Calculated properties

PBE+D3(BJ) predicts that NbW3Se6Te2 [Pm] (-0.8% axial strain in the [010] direction) has an energy relative to the unstrained cell of 0.777 meV/atom and a uniaxial stress, positive in tension of -1.345 GPa.

PBE0 gives SnGeTe2 [Cm] a calculated smallest direct gap of 1.119 eV.